Q: What does r²SCAN give for PbAuSc (F-43m)?
A: The relative energy of the ZrBeSi-type structure is 151 meV/atom.

Q: What does r²SCAN give for half-Heusler BiPdY?
A: The relative energy of the ZrBeSi-type structure is 195 meV/atom.

Task: estimate the r²SCAN result for SnZnMg (F-43m).
Answer: relative energy of the ZrBeSi-type structure 126 meV/atom

Q: What does r²SCAN give for MgAuSb (F-43m)?
A: The relative energy of the ZrBeSi-type structure is 316 meV/atom.